gas-phase reaction [SrMe2]2 → 2 SrMe2 by a collision-limit estimate on ωB97M-V//PBE0-D3(BJ) (remark: not checked against measurements) => common logarithm of an upper bound on the high-pressure-limit rate constant in s⁻¹ at 200 °C -5.8, common logarithm of an upper bound on the high-pressure-limit rate constant in s⁻¹ at 300 °C -1.6, common logarithm of an upper bound on the high-pressure-limit rate constant in s⁻¹ at 400 °C 1.4
gas-phase reaction Cr(CO)5(NMe3) → Cr(CO)5 + NMe3 by a collision-limit estimate on CCSD(T)//PBE0-D3(BJ) (remark: not checked against measurements; the program warned about an electronic state) => common logarithm of an upper bound on the high-pressure-limit rate constant in s⁻¹ at 200 °C 3.9, common logarithm of an upper bound on the high-pressure-limit rate constant in s⁻¹ at 300 °C 6.7, common logarithm of an upper bound on the high-pressure-limit rate constant in s⁻¹ at 400 °C 8.6
the gas-phase reaction AsH2(SMe) → AsH2 + SMe by a collision-limit estimate on PBE0-D3(BJ) (remark: not checked against measurements) => common logarithm of an upper bound on the high-pressure-limit rate constant in s⁻¹ at 200 °C -8.5, common logarithm of an upper bound on the high-pressure-limit rate constant in s⁻¹ at 300 °C -3.9, common logarithm of an upper bound on the high-pressure-limit rate constant in s⁻¹ at 400 °C -0.7
gas-phase reaction CrO2(NH2)2 → CrO2(NH2) + NH2 by a collision-limit estimate on ωB97M-V//PBE0-D3(BJ) (remark: not checked against measurements; unsure, as CCSD(T) disagrees) => common logarithm of an upper bound on the high-pressure-limit rate constant in s⁻¹ at 200 °C -8.4, common logarithm of an upper bound on the high-pressure-limit rate constant in s⁻¹ at 300 °C -3.8, common logarithm of an upper bound on the high-pressure-limit rate constant in s⁻¹ at 400 °C -0.6
the gas-phase reaction TaCl4(hfac) → TaCl4 + hfac, hfac: hexafluoroacetylacetonato by a collision-limit estimate on PBE0-D3(BJ) (remark: not checked against measurements) => common logarithm of an upper bound on the high-pressure-limit rate constant in s⁻¹ at 200 °C -21.7, common logarithm of an upper bound on the high-pressure-limit rate constant in s⁻¹ at 300 °C -14.1, common logarithm of an upper bound on the high-pressure-limit rate constant in s⁻¹ at 400 °C -8.9
gas-phase reaction In(NH2)(NMe2)2 → In(NH2)(NMe2) + NMe2 by a collision-limit estimate on CCSD(T)//PBE0-D3(BJ) (remark: not checked against measurements) => common logarithm of an upper bound on the high-pressure-limit rate constant in s⁻¹ at 200 °C -7.4, common logarithm of an upper bound on the high-pressure-limit rate constant in s⁻¹ at 300 °C -2.7, common logarithm of an upper bound on the high-pressure-limit rate constant in s⁻¹ at 400 °C 0.5
gas-phase reaction TaCl4I → TaCl3I + Cl by a collision-limit estimate on r²SCAN-D4//PBE0-D3(BJ) (remark: not checked against measurements) => common logarithm of an upper bound on the high-pressure-limit rate constant in s⁻¹ at 200 °C -22.0, common logarithm of an upper bound on the high-pressure-limit rate constant in s⁻¹ at 300 °C -15.1, common logarithm of an upper bound on the high-pressure-limit rate constant in s⁻¹ at 400 °C -10.3
gas-phase reaction AuMe(PEt3) → AuMe + PEt3 by a collision-limit estimate on r²SCAN-D4//PBE0-D3(BJ) (remark: not checked against measurements) => common logarithm of an upper bound on the high-pressure-limit rate constant in s⁻¹ at 200 °C -4.8, common logarithm of an upper bound on the high-pressure-limit rate constant in s⁻¹ at 300 °C -0.9, common logarithm of an upper bound on the high-pressure-limit rate constant in s⁻¹ at 400 °C 1.9
gas-phase reaction Te(OSiMe3)2 → Te(OSiMe3) + OSiMe3 by a collision-limit estimate on r²SCAN-D4//PBE0-D3(BJ) (remark: not checked against measurements) => common logarithm of an upper bound on the high-pressure-limit rate constant in s⁻¹ at 200 °C -10.4, common logarithm of an upper bound on the high-pressure-limit rate constant in s⁻¹ at 300 °C -5.0, common logarithm of an upper bound on the high-pressure-limit rate constant in s⁻¹ at 400 °C -1.2
the gas-phase reaction [Mo(OMe)5]2 → 2 Mo(OMe)5 by a collision-limit estimate on ωB97M-V//PBE0-D3(BJ) (remark: not checked against measurements; spin-contaminated; a ground state's spin is unsure) => common logarithm of an upper bound on the high-pressure-limit rate constant in s⁻¹ at 200 °C 7.1, common logarithm of an upper bound on the high-pressure-limit rate constant in s⁻¹ at 300 °C 9.7, common logarithm of an upper bound on the high-pressure-limit rate constant in s⁻¹ at 400 °C 11.5
gas-phase reaction [LaF3]2 → 2 LaF3 by a collision-limit estimate on r²SCAN-D4//PBE0-D3(BJ) (remark: not checked against measurements) => common logarithm of an upper bound on the high-pressure-limit rate constant in s⁻¹ at 200 °C -3.8, common logarithm of an upper bound on the high-pressure-limit rate constant in s⁻¹ at 300 °C 0.1, common logarithm of an upper bound on the high-pressure-limit rate constant in s⁻¹ at 400 °C 2.9
gas-phase reaction TaF4(NH2) → TaF4 + NH2 by a collision-limit estimate on CCSD(T)//PBE0-D3(BJ) (remark: not checked against measurements) => common logarithm of an upper bound on the high-pressure-limit rate constant in s⁻¹ at 200 °C -26.7, common logarithm of an upper bound on the high-pressure-limit rate constant in s⁻¹ at 300 °C -18.8, common logarithm of an upper bound on the high-pressure-limit rate constant in s⁻¹ at 400 °C -13.3
the gas-phase reaction [Re(CO)5]2 → 2 Re(CO)5 by a collision-limit estimate on PBE0-D3(BJ) (remark: not checked against measurements; the dimer is a loose pair) => common logarithm of an upper bound on the high-pressure-limit rate constant in s⁻¹ at 200 °C -5.5, common logarithm of an upper bound on the high-pressure-limit rate constant in s⁻¹ at 300 °C -0.9, common logarithm of an upper bound on the high-pressure-limit rate constant in s⁻¹ at 400 °C 2.4
gas-phase reaction Ti(MeCp)F3 → Ti(MeCp)F2 + F by a collision-limit estimate on r²SCAN-D4//PBE0-D3(BJ) (remark: not checked against measurements) => common logarithm of an upper bound on the high-pressure-limit rate constant in s⁻¹ at 200 °C -42.8, common logarithm of an upper bound on the high-pressure-limit rate constant in s⁻¹ at 300 °C -32.3, common logarithm of an upper bound on the high-pressure-limit rate constant in s⁻¹ at 400 °C -24.9
the gas-phase reaction HfCl3(NHtBu) → HfCl3 + NHtBu by a collision-limit estimate on r²SCAN-D4//PBE0-D3(BJ) (remark: not checked against measurements) => common logarithm of an upper bound on the high-pressure-limit rate constant in s⁻¹ at 200 °C -26.0, common logarithm of an upper bound on the high-pressure-limit rate constant in s⁻¹ at 300 °C -18.0, common logarithm of an upper bound on the high-pressure-limit rate constant in s⁻¹ at 400 °C -12.4
the gas-phase reaction BCl3(SMe2) → BCl3 + Me2S by a collision-limit estimate on ωB97M-V//PBE0-D3(BJ) (remark: not checked against measurements) => common logarithm of an upper bound on the high-pressure-limit rate constant in s⁻¹ at 200 °C 11.2, common logarithm of an upper bound on the high-pressure-limit rate constant in s⁻¹ at 300 °C 12.4
gas-phase reaction [GaMe2Cl]2 → 2 GaMe2Cl by a collision-limit estimate on PBE0-D3(BJ) (remark: not checked against measurements) => common logarithm of an upper bound on the high-pressure-limit rate constant in s⁻¹ at 200 °C 7.0, common logarithm of an upper bound on the high-pressure-limit rate constant in s⁻¹ at 300 °C 9.0, common logarithm of an upper bound on the high-pressure-limit rate constant in s⁻¹ at 400 °C 10.4
the gas-phase reaction ScCl3(NCMe) → ScCl3 + MeCN, NCMe: acetonitrile by a collision-limit estimate on ωB97M(2)//PBE0-D3(BJ) (remark: not checked against measurements) => common logarithm of an upper bound on the high-pressure-limit rate constant in s⁻¹ at 200 °C 2.2, common logarithm of an upper bound on the high-pressure-limit rate constant in s⁻¹ at 300 °C 4.8, common logarithm of an upper bound on the high-pressure-limit rate constant in s⁻¹ at 400 °C 6.7
gas-phase reaction GeCl3(OMe) → GeCl3 + OMe by a collision-limit estimate on PBE0-D3(BJ) (remark: not checked against measurements) => common logarithm of an upper bound on the high-pressure-limit rate constant in s⁻¹ at 200 °C -17.7, common logarithm of an upper bound on the high-pressure-limit rate constant in s⁻¹ at 300 °C -11.3, common logarithm of an upper bound on the high-pressure-limit rate constant in s⁻¹ at 400 °C -6.8
gas-phase reaction HfEtCl3 → HfEtCl2 + Cl by a collision-limit estimate on ωB97M-V//PBE0-D3(BJ) (remark: not checked against measurements) => common logarithm of an upper bound on the high-pressure-limit rate constant in s⁻¹ at 200 °C -40.7, common logarithm of an upper bound on the high-pressure-limit rate constant in s⁻¹ at 300 °C -30.6, common logarithm of an upper bound on the high-pressure-limit rate constant in s⁻¹ at 400 °C -23.5
the gas-phase reaction CoCp(CO)(NMe3) → CoCp(CO) + NMe3 by a collision-limit estimate on PBE0-D3(BJ) (remark: not checked against measurements; a ground state's spin is unsure) => common logarithm of an upper bound on the high-pressure-limit rate constant in s⁻¹ at 200 °C 11.7, common logarithm of an upper bound on the high-pressure-limit rate constant in s⁻¹ at 300 °C 12.7
gas-phase reaction ZnH(OtBu) → ZnH + OtBu by a collision-limit estimate on ωB97M-V//PBE0-D3(BJ) (remark: not checked against measurements; unsure, as CCSD(T) disagrees) => common logarithm of an upper bound on the high-pressure-limit rate constant in s⁻¹ at 200 °C -23.1, common logarithm of an upper bound on the high-pressure-limit rate constant in s⁻¹ at 300 °C -15.9, common logarithm of an upper bound on the high-pressure-limit rate constant in s⁻¹ at 400 °C -10.9
the gas-phase reaction CaCl2 → CaCl + Cl by a collision-limit estimate on r²SCAN-D4//PBE0-D3(BJ) (remark: not checked against measurements) => common logarithm of an upper bound on the high-pressure-limit rate constant in s⁻¹ at 200 °C -37.6, common logarithm of an upper bound on the high-pressure-limit rate constant in s⁻¹ at 300 °C -28.2, common logarithm of an upper bound on the high-pressure-limit rate constant in s⁻¹ at 400 °C -21.6
the gas-phase reaction Ru(PhEt)(chd) → Ru(chd) + PhEt, PhEt: ethylbenzene, chd: 1,3-cyclohexadiene by a collision-limit estimate on CCSD(T)//PBE0-D3(BJ) (remark: not checked against measurements) => common logarithm of an upper bound on the high-pressure-limit rate constant in s⁻¹ at 200 °C -17.5, common logarithm of an upper bound on the high-pressure-limit rate constant in s⁻¹ at 300 °C -11.0, common logarithm of an upper bound on the high-pressure-limit rate constant in s⁻¹ at 400 °C -6.4
gas-phase reaction Si(SiCl3)(NMe2)3 → Si(NMe2)3 + SiCl3 by a collision-limit estimate on ωB97M(2)//PBE0-D3(BJ) (remark: not checked against measurements) => common logarithm of an upper bound on the high-pressure-limit rate constant in s⁻¹ at 200 °C -19.1, common logarithm of an upper bound on the high-pressure-limit rate constant in s⁻¹ at 300 °C -12.2, common logarithm of an upper bound on the high-pressure-limit rate constant in s⁻¹ at 400 °C -7.4
the gas-phase reaction SnMe3(OH) → SnMe2(OH) + Me by a collision-limit estimate on ωB97M(2)//PBE0-D3(BJ) (remark: not checked against measurements) => common logarithm of an upper bound on the high-pressure-limit rate constant in s⁻¹ at 200 °C -14.1, common logarithm of an upper bound on the high-pressure-limit rate constant in s⁻¹ at 300 °C -8.4, common logarithm of an upper bound on the high-pressure-limit rate constant in s⁻¹ at 400 °C -4.4
gas-phase reaction AlI2 → AlI + I by a collision-limit estimate on CCSD(T)//PBE0-D3(BJ) (remark: not checked against measurements) => common logarithm of an upper bound on the high-pressure-limit rate constant in s⁻¹ at 200 °C -2.2, common logarithm of an upper bound on the high-pressure-limit rate constant in s⁻¹ at 300 °C 0.8, common logarithm of an upper bound on the high-pressure-limit rate constant in s⁻¹ at 400 °C 2.9
gas-phase reaction Ru(CO)4(SMe2) → Ru(CO)3(SMe2) + CO by a collision-limit estimate on ωB97M(2)//PBE0-D3(BJ) (remark: not checked against measurements) => common logarithm of an upper bound on the high-pressure-limit rate constant in s⁻¹ at 200 °C 4.5, common logarithm of an upper bound on the high-pressure-limit rate constant in s⁻¹ at 300 °C 6.8, common logarithm of an upper bound on the high-pressure-limit rate constant in s⁻¹ at 400 °C 8.5
the gas-phase reaction Pt(CO)3(CNMe) → Pt(CO)3 + CNMe, CNMe: methyl isocyanide by a collision-limit estimate on ωB97M-V//PBE0-D3(BJ) (remark: not checked against measurements) => common logarithm of an upper bound on the high-pressure-limit rate constant in s⁻¹ at 200 °C 10.4, common logarithm of an upper bound on the high-pressure-limit rate constant in s⁻¹ at 300 °C 11.7, common logarithm of an upper bound on the high-pressure-limit rate constant in s⁻¹ at 400 °C 12.5
gas-phase reaction Ga(NH2)(NMe2)2 → Ga(NMe2)2 + NH2 by a collision-limit estimate on PBE0-D3(BJ) (remark: not checked against measurements) => common logarithm of an upper bound on the high-pressure-limit rate constant in s⁻¹ at 200 °C -20.8, common logarithm of an upper bound on the high-pressure-limit rate constant in s⁻¹ at 300 °C -14.0, common logarithm of an upper bound on the high-pressure-limit rate constant in s⁻¹ at 400 °C -9.2
gas-phase reaction [AlH3]2 → 2 AlH3 by a collision-limit estimate on PBE0-D3(BJ) (remark: not checked against measurements) => common logarithm of an upper bound on the high-pressure-limit rate constant in s⁻¹ at 200 °C -0.2, common logarithm of an upper bound on the high-pressure-limit rate constant in s⁻¹ at 300 °C 2.7, common logarithm of an upper bound on the high-pressure-limit rate constant in s⁻¹ at 400 °C 4.8
the gas-phase reaction AlEt2Cl → AlEtCl + Et by a collision-limit estimate on PBE0-D3(BJ) (remark: not checked against measurements) => common logarithm of an upper bound on the high-pressure-limit rate constant in s⁻¹ at 200 °C -13.1, common logarithm of an upper bound on the high-pressure-limit rate constant in s⁻¹ at 300 °C -7.3, common logarithm of an upper bound on the high-pressure-limit rate constant in s⁻¹ at 400 °C -3.2